First-principles data

Crystal & Symmetry & Method & Chromium orbital moment m_orb for S ∥ a [μ_B] & Cr orbital magnetic moment (spin quantization axis along c) [μ_B] \\
\hline
CrNi5Pt6 & Immm & r2SCAN + spin-orbit coupling & 0.087 & 0.084 \\